First-principles data

## AlN, vacancy–Y complex (Va<sub>N</sub>–Y<sub>Al</sub>), charge 0, spin 1/2, about Cs symmetry, nucleus: Al with 4 N at 1.88 to 1.93 Å, 4.78 Å from the atom with the most spin
DD-PBE0 on HSE06 geometries results
²⁷Al quadrupolar coupling constant: 3.96 MHz
atomic spin population (Voronoi partitioning): 0.007 electrons